r²SCAN+rVV10 predicts that orthorhombic intermetallic V2Fe [No. 69] (remark: doubtful) has an average volume per atom of 12.4 Å³ per atom.
HSE gives hexagonal RuSi2Al6 [No. 189] (constrained to the RuGa2Al6 lattice) (remark: doubtful) a density of states within about 0.2 eV of the Fermi energy of 0.317 states/eV per atom.
GGA-PBEsol predicts that cubic Na3TeF [No. 221] has a min. optical phonon freq. at Γ (imag. as negative) of 108.6 cm^-1, an average κ_L at room temperature of 1.560 W m⁻¹ K⁻¹ and an isotopically pure lattice thermal conductivity κ_pure at room temperature, averaged over x, y and z of 1.565 W m⁻¹ K⁻¹.
PET-OMat-S (machine-learned potential) gives monoclinic Ir2As2TeSe [No. 4] a formation energy per atom of -0.44 eV/atom.
RPA@PBEsol predicts that CsCl-type CoGa (remark: doubtful: it includes the strain energy of another functional's geometry) has a formation energy per atom of -0.24 eV/atom. As measured, CoGa (Pm-3m) has a formation enthalpy of -71 kJ/mol (B2).
mBJ predicts that rhombohedral yttrium tungsten oxide (Y6WO12) [No. 148] (+3% equibiaxial strain in (11-20), other strain components zero) has a calculated minimum vertical band gap of 4.117 eV.
HSE predicts that NiB [Cmcm] (-1.5% uniaxial strain along [010]) has a density of states within about 0.2 eV of the Fermi energy of 0.187 states/eV per atom, an average Fermi velocity of 6.542 10⁵ m/s, an E_strained − E_unstrained of 2.070 meV per atom and a σ_uniaxial (tensile > 0) of -5.601 GPa.
GGA-PBEsol gives Mg2Ni3Si Laves phase a bulk modulus of 139 GPa.